Computed values

In the lab, SiO2 (Fd-3m) shows a refractive index of 1.466 (β-cristobalite, at 589 nm). In the lab, SiO2 (amorphous) shows an electronic permittivity of 2.098 (extrapolated from visible refractive index, refractive index dispersion). r2SCAN shifted to the HSE06 gap gives ideal beta-cristobalite SiO<sub>2</sub> a static refractive index n(0) of 1.40, an electronic part of the relative permittivity (ε<sub>el</sub>) of 1.97, an index of refraction at 589 nm of 1.41, a V<sub>d</sub> of 88, a photon energy at which the direct absorption coefficient reaches 1 μm⁻¹ of 9.12 eV and a calculated absorption onset energy minus bandgap of 1.95 eV. r2SCAN shifted to the HSE06 gap gives AcScPuO<sub>6</sub> (P-31c, no. 163) a static refractive index n(0) of 2.05, an electronic part of the relative permittivity (ε<sub>el</sub>) of 4.21, an index of refraction at 589 nm of 2.12, a birefringence Δn at long wavelengths of 0.154, a birefringence at 589 nm of 0.186 and a photon energy at which the direct absorption coefficient reaches 1 μm⁻¹ of 2.75 eV. r2SCAN+U shifted to the HSE06 gap predicts that CaFe4(PO4)4 (P1) has a static refractive index n(0) of 1.64, an electronic part of the relative permittivity (ε<sub>el</sub>) of 2.71, an index of refraction at 589 nm of 1.67, a birefringence Δn at long wavelengths of 0.023, a birefringence at 589 nm of 0.042 and a photon energy at which the direct absorption coefficient reaches 1 μm⁻¹ of 2.06 eV. r2SCAN shifted to the HSE06 gap gives BaCu<sub>2</sub>GeS<sub>4</sub> (I-42m, no. 121) a static refractive index n(0) of 2.53, an electronic part of the relative permittivity (ε<sub>el</sub>) of 6.39, an index of refraction at 589 nm of 2.74, a birefringence Δn at long wavelengths of 0.179, a birefringence at 589 nm of 0.245 and a photon energy at which the direct absorption coefficient reaches 1 μm⁻¹ of 2.66 eV. r2SCAN shifted to the HSE06 gap predicts that LiSr<sub>4</sub>B<sub>3</sub>N<sub>6</sub> (Im-3m, no. 229) has a static refractive index n(0) of 1.98, an electronic part of the relative permittivity (ε<sub>el</sub>) of 3.91, an index of refraction at 589 nm of 2.03, a V<sub>d</sub> of 26, a photon energy at which the direct absorption coefficient reaches 1 μm⁻¹ of 4.52 eV and a calculated absorption onset energy minus bandgap of 1.31 eV. r2SCAN shifted to the HSE06 gap predicts that Rb2LiVO4 (Cmc21) has a static refractive index n(0) of 1.74, an electronic part of the relative permittivity (ε<sub>el</sub>) of 3.03, an index of refraction at 589 nm of 1.77, a birefringence Δn at long wavelengths of 0.013, a birefringence at 589 nm of 0.014 and a V<sub>d</sub> of 35. r2SCAN+rVV10 shifted to the HSE06 gap gives K<sub>2</sub>NaScAs<sub>2</sub> (Ibam, no. 72) a static refractive index n(0) of 2.41, an electronic part of the relative permittivity (ε<sub>el</sub>) of 5.79, an index of refraction at 589 nm of 2.77, a birefringence Δn at long wavelengths of 0.196, a birefringence at 589 nm of 0.404 and a photon energy at which the direct absorption coefficient reaches 1 μm⁻¹ of 2.38 eV. r2SCAN shifted to the HSE06 gap gives Na<sub>4</sub>CdGe<sub>2</sub>Se<sub>6</sub> (C2, no. 5) a static refractive index n(0) of 2.36, an electronic part of the relative permittivity (ε<sub>el</sub>) of 5.57, an index of refraction at 589 nm of 2.53, a birefringence Δn at long wavelengths of 0.132, a birefringence at 589 nm of 0.143 and a V<sub>d</sub> of 9.3. r2SCAN shifted to the HSE06 gap gives K<sub>2</sub>SrPbF<sub>8</sub> (P2/m, no. 10) a static refractive index n(0) of 1.51, an electronic part of the relative permittivity (ε<sub>el</sub>) of 2.29, an index of refraction at 589 nm of 1.53, a birefringence Δn at long wavelengths of 0.033, a birefringence at 589 nm of 0.036 and a V<sub>d</sub> of 39. r2SCAN+rVV10 shifted to the HSE06 gap gives Cu2MgSnTe4 (Pmn21) a static refractive index n(0) of 3.11, an electronic part of the relative permittivity (ε<sub>el</sub>) of 9.68, an index of refraction at 589 nm of 3.41, a birefringence Δn at long wavelengths of 0.213, a birefringence at 589 nm of 0.224 and a photon energy at which the direct absorption coefficient reaches 1 μm⁻¹ of 1.09 eV. r2SCAN+rVV10 shifted to the HSE06 gap gives ordered RbCaSb<sub>0.5</sub>P<sub>0.5</sub> (P4mm, no. 99) a static refractive index n(0) of 2.39, an electronic part of the relative permittivity (ε<sub>el</sub>) of 5.72, an index of refraction at 589 nm of 2.78, a birefringence Δn at long wavelengths of 0.003, a birefringence at 589 nm of 0.034 and a photon energy at which the direct absorption coefficient reaches 1 μm⁻¹ of 2.34 eV. r2SCAN shifted to the HSE06 gap gives SrMnHfN<sub>3</sub> (P2<sub>1</sub>/m, no. 11) a static refractive index n(0) of 2.72, an electronic part of the relative permittivity (ε<sub>el</sub>) of 7.40, an index of refraction at 589 nm of 3.53, a birefringence Δn at long wavelengths of 0.616, a birefringence at 589 nm of 1.666 and a photon energy at which the direct absorption coefficient reaches 1 μm⁻¹ of 2.01 eV. r2SCAN shifted to the HSE06 gap predicts that ordered Mg<sub>0.75</sub>Cd<sub>0.125</sub>Zn<sub>0.125</sub>O (P4/mmm, no. 123) has a static refractive index n(0) of 1.81, an electronic part of the relative permittivity (ε<sub>el</sub>) of 3.27, an index of refraction at 589 nm of 1.84, a birefringence Δn at long wavelengths of 0.018, a birefringence at 589 nm of 0.021 and a V<sub>d</sub> of 43. r2SCAN+rVV10 shifted to the HSE06 gap gives MgIn4S7 (P-3m1) a static refractive index n(0) of 2.61, an electronic part of the relative permittivity (ε<sub>el</sub>) of 6.84, an index of refraction at 589 nm of 2.92, a birefringence Δn at long wavelengths of 0.011, a birefringence at 589 nm of 0.180 and a photon energy at which the direct absorption coefficient reaches 1 μm⁻¹ of 2.12 eV. r2SCAN+rVV10 shifted to the HSE06 gap predicts that Bi<sub>2</sub>TeSe<sub>2</sub> (Immm, no. 71) has a static refractive index n(0) of 4.74, an electronic part of the relative permittivity (ε<sub>el</sub>) of 22.5, an index of refraction at 589 nm of 6.19, a birefringence Δn at long wavelengths of 0.481, a birefringence at 589 nm of 1.619 and a photon energy at which the direct absorption coefficient reaches 1 μm⁻¹ of 0.84 eV. r2SCAN shifted to the HSE06 gap predicts that RaSr<sub>2</sub>F<sub>6</sub> (I4/mmm, no. 139) has a static refractive index n(0) of 1.49, an electronic part of the relative permittivity (ε<sub>el</sub>) of 2.22, an index of refraction at 589 nm of 1.50, a birefringence Δn at long wavelengths of 0.000, a birefringence at 589 nm of 0.000 and a V<sub>d</sub> of 99. r2SCAN shifted to the HSE06 gap gives Fr2TlEuF6 (Fm-3m) a static refractive index n(0) of 1.59, an electronic part of the relative permittivity (ε<sub>el</sub>) of 2.54, an index of refraction at 589 nm of 1.62, a V<sub>d</sub> of 22, a photon energy at which the direct absorption coefficient reaches 1 μm⁻¹ of 3.23 eV and a calculated absorption onset energy minus bandgap of 0.07 eV. r2SCAN+rVV10 shifted to the HSE06 gap gives Cs<sub>2</sub>Pt<sub>3</sub>NpS<sub>6</sub> (Fmmm, no. 69) a static refractive index n(0) of 2.58, an electronic part of the relative permittivity (ε<sub>el</sub>) of 6.68, an index of refraction at 589 nm of 3.10, a birefringence Δn at long wavelengths of 0.291, a birefringence at 589 nm of 0.858 and a photon energy at which the direct absorption coefficient reaches 1 μm⁻¹ of 2.12 eV. r2SCAN+rVV10 shifted to the HSE06 gap gives Sr<sub>4</sub>SbAsBr<sub>2</sub> (P2/m, no. 10) a static refractive index n(0) of 2.39, an electronic part of the relative permittivity (ε<sub>el</sub>) of 5.71, an index of refraction at 589 nm of 2.86, a birefringence Δn at long wavelengths of 0.041, a birefringence at 589 nm of 0.289 and a photon energy at which the direct absorption coefficient reaches 1 μm⁻¹ of 1.74 eV. r2SCAN shifted to the HSE06 gap predicts that LiSr<sub>2</sub>B<sub>5</sub>O<sub>10</sub> (P2<sub>1</sub>/m, no. 11) has a static refractive index n(0) of 1.63, an electronic part of the relative permittivity (ε<sub>el</sub>) of 2.66, an index of refraction at 589 nm of 1.64, a birefringence Δn at long wavelengths of 0.037, a birefringence at 589 nm of 0.038 and a V<sub>d</sub> of 78. r2SCAN shifted to the HSE06 gap gives LaPS (Pnma) a static refractive index n(0) of 2.98, an electronic part of the relative permittivity (ε<sub>el</sub>) of 8.89, an index of refraction at 589 nm of 3.30, a birefringence Δn at long wavelengths of 0.150, a birefringence at 589 nm of 0.510 and a photon energy at which the direct absorption coefficient reaches 1 μm⁻¹ of 1.49 eV. r2SCAN shifted to the HSE06 gap with spin–orbit coupling gives SrPb<sub>2</sub>SnCl<sub>8</sub> (Pmmm, no. 47) a static refractive index n(0) of 2.06, an electronic part of the relative permittivity (ε<sub>el</sub>) of 4.22, an index of refraction at 589 nm of 2.13, a birefringence Δn at long wavelengths of 0.005, a birefringence at 589 nm of 0.006 and a V<sub>d</sub> of 19. r2SCAN shifted to the HSE06 gap gives CaIn<sub>2</sub>S<sub>4</sub> (Cccm, no. 66) a static refractive index n(0) of 2.37, an electronic part of the relative permittivity (ε<sub>el</sub>) of 5.63, an index of refraction at 589 nm of 2.51, a birefringence Δn at long wavelengths of 0.208, a birefringence at 589 nm of 0.245 and a V<sub>d</sub> of 13. r2SCAN+rVV10 shifted to the HSE06 gap gives C12H24Cl2CuMn2N4O8 (P-1) a static refractive index n(0) of 1.60, an electronic part of the relative permittivity (ε<sub>el</sub>) of 2.57, an index of refraction at 589 nm of 1.62, a birefringence Δn at long wavelengths of 0.100, a birefringence at 589 nm of 0.107 and a V<sub>d</sub> of 58. r2SCAN+rVV10 shifted to the HSE06 gap gives C<sub>9</sub>H<sub>18</sub>N<sub>2</sub>O<sub>3</sub>S (P2<sub>1</sub>, no. 4) a static refractive index n(0) of 1.64, an electronic part of the relative permittivity (ε<sub>el</sub>) of 2.68, an index of refraction at 589 nm of 1.65, a birefringence Δn at long wavelengths of 0.024, a birefringence at 589 nm of 0.023 and a V<sub>d</sub> of 60. r2SCAN+U shifted to the HSE06 gap predicts that NaAc<sub>3</sub>Co<sub>2</sub>O<sub>9</sub> (P321, no. 150) has a static refractive index n(0) of 2.45, an electronic part of the relative permittivity (ε<sub>el</sub>) of 6.00, an index of refraction at 589 nm of 2.71, a birefringence Δn at long wavelengths of 0.022, a birefringence at 589 nm of 0.028 and a photon energy at which the direct absorption coefficient reaches 1 μm⁻¹ of 2.65 eV. r2SCAN+rVV10 shifted to the HSE06 gap gives Rb<sub>2</sub>LaScS<sub>4</sub> (P2/m, no. 10) a static refractive index n(0) of 2.20, an electronic part of the relative permittivity (ε<sub>el</sub>) of 4.84, an index of refraction at 589 nm of 2.32, a birefringence Δn at long wavelengths of 0.121, a birefringence at 589 nm of 0.160 and a V<sub>d</sub> of 12. r2SCAN shifted to the HSE06 gap gives CsReF6 (R-3) a static refractive index n(0) of 1.57, an electronic part of the relative permittivity (ε<sub>el</sub>) of 2.47, an index of refraction at 589 nm of 1.29, a birefringence Δn at long wavelengths of 0.048, a birefringence at 589 nm of 0.369 and a photon energy at which the direct absorption coefficient reaches 1 μm⁻¹ of 2.01 eV. r2SCAN shifted to the HSE06 gap gives BiInSnO<sub>6</sub> (P4<sub>2</sub>nm, no. 102) a static refractive index n(0) of 2.17, an electronic part of the relative permittivity (ε<sub>el</sub>) of 4.69, an index of refraction at 589 nm of 2.41, a birefringence Δn at long wavelengths of 0.060, a birefringence at 589 nm of 0.125 and a photon energy at which the direct absorption coefficient reaches 1 μm⁻¹ of 2.03 eV. r2SCAN+rVV10 shifted to the HSE06 gap gives Sn(PF<sub>6</sub>)F (P1, no. 1) a static refractive index n(0) of 1.60, an electronic part of the relative permittivity (ε<sub>el</sub>) of 2.55, an index of refraction at 589 nm of 1.62, a birefringence Δn at long wavelengths of 0.007, a birefringence at 589 nm of 0.009 and a V<sub>d</sub> of 44. r2SCAN shifted to the HSE06 gap gives La<sub>3</sub>AgO<sub>6</sub> (P2/m, no. 10) a static refractive index n(0) of 2.22, an electronic part of the relative permittivity (ε<sub>el</sub>) of 4.94, an index of refraction at 589 nm of 2.35, a birefringence Δn at long wavelengths of 0.340, a birefringence at 589 nm of 0.460 and a photon energy at which the direct absorption coefficient reaches 1 μm⁻¹ of 2.80 eV. r2SCAN+rVV10 shifted to the HSE06 gap predicts that Fr<sub>2</sub>ReI<sub>6</sub> (Fm-3m, no. 225) has a static refractive index n(0) of 2.22, an electronic part of the relative permittivity (ε<sub>el</sub>) of 4.93, an index of refraction at 589 nm of 2.50, a photon energy at which the direct absorption coefficient reaches 1 μm⁻¹ of 2.40 eV, a calculated absorption onset energy minus bandgap of 0.30 eV and a photon energy at which the direct absorption coefficient reaches 10 μm⁻¹ of 2.54 eV.